DFT results

## zinc-blende Ge0.5Si0.5, manganese interstitial defect
r²SCAN results
distance from the Mn atom to its nearest neighbour, Si (charge +2): 2.47 Å
distance from the Mn atom to its nearest neighbour, Si (charge +1): 2.41 Å